DFT results

- CaLaPtCu (#156): r2SCAN meta-GGA ab-plane electron-phonon resistivity at 300 K 58.33 μΩ·cm, phonon contribution to the c-axis resistivity at 300 K 25.09 μΩ·cm, e-ph coupling constant 0.350, electron mean free path (EMFP) at 300 K 5.712 nm